Relaxed structures from a DFT study of a free-standing 1.15 nm diameter [100] nanowire of PtAl2 (Fm-3m); 36 atoms per repeat

They can include metastable forms, forms that only their symmetry keeps from distorting, and reference structures, such as a clean host or a free molecule. Many lattices were held, and may come from another functional.

A wire (24 Al and 12 Pt atoms), relaxed in PBEsol:
36
Lattice="5.9 0 0 0 22.8 0 0 -11.4 19.7454" pbc="T F F"
Al 1.689 3.799 5.477
Pt 0 5.54 5.639
Al 1.372 7.566 5.672
Al 4.496 7.563 5.658
Pt 5.879 9.584 5.725
Al 4.923 3.293 6.037
Al 0.97 1.853 7.483
Pt 2.947 3.397 7.581
Pt 2.933 7.706 7.607
Al 1.455 5.546 7.722
Al 4.411 5.571 7.696
Al 1.389 9.673 7.735
Al 4.493 9.661 7.739
Al 4.206 1.296 7.992
Pt 5.894 1.466 9.731
Al 4.439 3.549 9.728
Al 1.484 3.523 9.754
Pt 5.897 5.607 9.78
Al 1.469 7.65 9.762
Al 4.424 7.646 9.759
Pt 5.894 9.696 9.757
Al 1.398 1.494 11.755
Al 4.522 1.509 11.758
Al 1.47 5.595 11.82
Al 4.425 5.598 11.823
Al 1.397 9.711 11.778
Al 4.5 9.701 11.781
Pt 2.961 3.442 11.889
Pt 2.947 7.744 11.909
Pt 0.015 1.57 13.775
Al 1.401 3.585 13.843
Pt 5.897 9.634 13.791
Al 4.505 3.58 13.855
Pt 0 5.602 13.869
Al 1.394 7.628 13.864
Al 4.498 7.625 13.875

A wire (24 Al and 12 Pt atoms), relaxed in PBEsol:
36
Lattice="5.9 0 0 0 22.8 0 0 -11.4 19.7454" pbc="T F F"
Pt 0 5.586 5.634
Al 1.342 3.553 5.708
Al 4.558 3.553 5.708
Al 1.393 7.604 5.66
Al 4.507 7.604 5.66
Pt 0 9.619 5.728
Pt 2.95 3.414 7.587
Pt 2.95 7.716 7.606
Al 1.342 1.536 7.725
Al 4.558 1.536 7.725
Al 1.47 5.577 7.709
Al 4.43 5.577 7.709
Al 1.399 9.677 7.74
Al 4.501 9.677 7.74
Pt 0 1.461 9.759
Al 1.47 3.536 9.75
Al 4.43 3.536 9.75
Pt 0 5.608 9.781
Al 1.475 7.653 9.762
Al 4.425 7.653 9.762
Pt 0 9.703 9.757
Al 1.393 1.487 11.777
Al 4.507 1.487 11.777
Al 1.475 5.589 11.826
Al 4.425 5.589 11.826
Al 1.396 9.694 11.78
Al 4.504 9.694 11.78
Pt 2.95 3.434 11.889
Pt 2.95 7.737 11.91
Pt 0 1.556 13.792
Al 1.399 3.567 13.849
Al 4.501 3.567 13.849
Pt 0 9.619 13.791
Pt 0 5.585 13.876
Al 1.396 7.608 13.866
Al 4.504 7.608 13.866

A wire (24 Al and 12 Pt atoms), relaxed in r2SCAN:
36
Lattice="5.9 0 0 0 22.8 0 0 -11.4 19.7454" pbc="T F F"
Al 1.634 3.771 5.516
Pt 5.893 5.547 5.63
Al 1.365 7.566 5.672
Al 4.499 7.569 5.66
Pt 5.881 9.592 5.703
Al 4.902 3.306 6.013
Al 0.992 1.83 7.496
Pt 2.947 3.393 7.577
Pt 2.933 7.721 7.6
Al 1.455 5.558 7.722
Al 4.415 5.576 7.699
Al 1.37 9.659 7.723
Al 4.508 9.651 7.728
Al 4.26 1.335 7.963
Pt 0.001 1.457 9.739
Al 4.439 3.549 9.74
Al 1.479 3.526 9.758
Pt 5.897 5.606 9.779
Al 1.465 7.65 9.764
Al 4.427 7.647 9.761
Pt 5.893 9.706 9.754
Al 1.396 1.495 11.761
Al 4.529 1.509 11.758
Al 1.467 5.597 11.82
Al 4.429 5.6 11.823
Al 1.382 9.701 11.782
Al 4.512 9.697 11.785
Pt 2.961 3.436 11.904
Pt 2.947 7.758 11.922
Pt 0.013 1.549 13.784
Al 1.385 3.574 13.833
Al 4.523 3.569 13.841
Pt 5.897 9.648 13.804
Pt 0.001 5.599 13.88
Al 1.383 7.629 13.861
Al 4.512 7.626 13.866
